{"compound": "rhombohedral Bi2Se3", "space_group": "R-3m", "system": "Cu on Bi's site", "method": "r2SCAN+rVV10", "nearest-neighbor Cu-Se distance (charge state -1) [Å]": 2.35, "off-center displacement of Cu (charge state -1) [Å]": 1.09}